Simulation summary

## Cs2NaFeBr6 in I4/mmm, substitutional rubidium impurity at the cesium site, 1 in every 6 substituted
r2SCAN+rVV10 results
remark: not the ground state
substitution energy: 0.3 eV